compound; case; method; remark; relative energy of the final state (zero: separated neutral dangling bond and H2O gas molecule) [eV]
threefold-coordinated As with a dangling bond, bonded to one As, one Ga and one In, near the interface of Al2O3 on the As-terminated In0.5Ga0.5As(001) surface; 1.4 Å into the In0.5Ga0.5As from interface 2, the lower As-terminated (001) face of In0.5Ga0.5As against Al2O3, total charge 0, reaction: among the atoms of As• + H2O, a step that breaks O-H and forms As-H; RPBE; "one path at one site in one model; not checked against measurements"; -0.21
Si dangling bond (backed by two Si and one O) near the interface of SiO2 on Si(001) (model 3); 0.7 Å into the Si from interface 2, total charge 0, reaction: Si• + H2O → Si-OH + H; HISS; "one path at one site in one model; the released atom ends up bonded, not free; an end point may not be fully relaxed; the path dips below its end; not checked against measurements"; 0.23
a Si dangling bond (backed by two C and one N) near the interface of nitrided SiO2 on 4H-SiC(11-20); 0.6 Å into the 4H-SiC from interface 1, total charge 0, reaction: Si• + H2O → Si-OH + H; r²SCAN; "one path at one site in one model; an end point may not be fully relaxed; the path dips below its end; not checked against measurements"; 0.01
O3≡Si• dangling bond near the SiO2/Si0.5Ge0.5(001) interface, with the Si0.5Ge0.5 pseudomorphically strained to Si; 3.6 Å into the amorphous SiO2 from interface 2, total charge 0, reaction: Si• + H2O → Si-OH + H; LC-ωPBE; "one path at one site in one model; an end point may not be fully relaxed; the path dips below its end; not checked against measurements"; -0.53